Within r2SCAN+rVV10//rev-vdW-DF2, the reaction Ni(CO)4* → Ni(CO)3* + CO* on Al/Ni-terminated NiAl(110) precovered with 2.1 CH3CH(CH2)CH3 per nm² (0.94 nm² cell) (remark: the same calculation in rev-vdW-DF2 missed its lab check on clean surfaces' barriers; an adsorbed state may be short-lived; no saddle, as the path falls straight to the products; the top lies below the separated reactants or products) is found to have an energy of the proposed path's top above the adsorbed reactant of -0.11 eV.